formula  space group  functional  remark  heat of formation [eV per atom]
GaRbP  C2/m, #12  r2SCAN  -  -0.50
NbMoRuC  P-6m2  HSE06  doubtful: it includes the strain energy of another functional's geometry  -0.22
Ba₆O₅F  C2/m, #12  r2SCAN  -  -2.80
SnAu₂Mg  Fm3̄m, #225  PBEsol  -  -0.33
Au₈Co  I4/mmm, #139  PET-OMat-S (machine-learned potential)  not the ground state  0.08
Al₃GaY₃N₇  Cm, #8  PET-MAD-S 1.6 (machine-learned potential)  -  -1.36
NiMgSi  P4/nmm, #129  WC  -  -0.43
SiTe₂  Ibam, #72  r2SCAN+D3(BJ)  -  -0.04
ordered NbPtS₃Te₀.₅Se₀.₅  Cm, #8  BEEF-vdW  -  -0.57
Ta₂MgSe₄  Pnnm, #58  MS2  doubtful: it includes the strain energy of another functional's geometry  -0.94
ordered Cu₂ZnSi₀.₅Ge₀.₅Se₃Te  Pm, #6  PET-MAD-S 1.6 (machine-learned potential)  -  -0.40
Nb₂Ta₄W  Cm, #8  PET-MAD-S 1.6 (machine-learned potential)  -  -0.02